{"compound": "Sr2V3O8(OH)", "space_group": "P21/m", "method": "r²SCAN+U", "largest spin moment within a sphere [μB]": 1.50, "mean spin splitting in the top 1 eV of filled states [eV]": 0.002, "mean spin splitting in the bottom 1 eV of empty states [eV]": 0.011, "best other order less best altermagnet [meV per magnetic atom]": 0.0}
{"compound": "VRhP", "space_group": "Pnma, No. 62", "method": "r2SCAN", "remark": "With all its spins parallel, the crystal lies 86 meV per spin above this order in r2SCAN, which is far less than in the model. So its spins don't follow the model, and none of these values can be relied on", "mean spins with what they induce (V) [μB]": 1.79}
{"compound": "Mg₂TiSiN₄", "space_group": "Pmn2₁, No. 31", "method": "r²SCAN shifted to the HSE06 gap", "onset of direct absorption at 1 per μm [eV]": 4.55, "calculated onset above band gap [eV]": 0.54, "onset of direct absorption at 10 per μm [eV]": 4.97, "direct absorption at 589 nm [per μm]": 0.00, "efficiency of an ideal solar cell 0.5 μm thick by direct absorption [%]": 0.0}
{"compound": "CaBi", "space_group": "P63/mmc", "method": "r²SCAN+rVV10", "quadrupole coupling size (Bi) [MHz]": 985, "highest NQR line (Bi) [MHz]": 164}
{"compound": "TmZnSn₂", "space_group": "P4/nmm, No. 129", "method": "r2SCAN", "states at the Fermi level per eV per atom of its element (Tm 5d)": 0.60, "states at the Fermi level per eV per atom of its element (Zn 3d)": 0.011, "states at the Fermi level per eV per atom of its element (Sn 5s)": 0.043, "states at the Fermi level per eV per atom of its element (Sn 5p)": 0.34}
{"compound": "RbGa3Br8", "space_group": "C2/m", "method": "r²SCAN+rVV10", "field gradient Vzz (Rb) [×10²¹ V/m²]": -3.86, "field gradient's asymmetry (Rb)": 0.81, "quadrupole coupling size (Rb) [MHz]": 12.5, "highest NQR line (Rb) [MHz]": 6.89}
{"compound": "CaPdZnGe2", "space_group": "I-4m2", "method": "r2SCAN", "plasma frequency [eV]": 5.10, "rms Fermi velocity [×10⁵ m/s]": 8.13, "resistivity times mean free path [×10⁻¹⁶ Ω m²]": 15.8, "lowest plasma frequency [eV]": 4.99, "highest plasma frequency [eV]": 5.31, "resistivity times mean free path along best axis [×10⁻¹⁶ Ω m²]": 14.0}
{"compound": "K2PmErTe4", "space_group": "P2/m", "method": "r²SCAN+rVV10", "mean Bader basin volume (K) [Å³]": 22.2, "mean Bader basin volume (Pm) [Å³]": 20.6, "mean Bader basin volume (Er) [Å³]": 17.3, "mean Bader basin volume (Te) [Å³]": 50.1}